First-principles data

compound & system & theory & remark & (2-/0) charge transition level below the CBM [eV] & (-/0) charge transition level below the CBM [eV] & (2-/-) charge transition level below the CBM [eV] \\
\hline
interstitial O2 in a-InGaZnO4 (cooling rate 3 K/ps) & at a void-edge site hosting molecular O2 (S = 1) at q = 0, neither O coordinated to a metal & HSE06 & a learned potential made the glass; not checked against measurements, and a related check on crystals missed; one site in one model & 0.48 & 0.60 & 0.35 \\